Computed values

crystal & space group & case & theory & DOS near EF (about ±0.2 eV) [states/eV per atom] \\
\hline
(100) SnTi₃ surface & I4/mmm, No. 139 & 6.0 Å thick film & HSE & 0.670 \\